Calculated properties

1. Mo2 Ta2 W1 (Fmmm): PBEsol cell length a 3.185 Å, unit cell dimension b 4.556 Å, c lattice constant 22.37 Å, mass per unit volume 15.10 g cm⁻³, average nearest-neighbor distance 2.724 Å, shortest Mo–neighbor distance in the first coordination shell 2.667 Å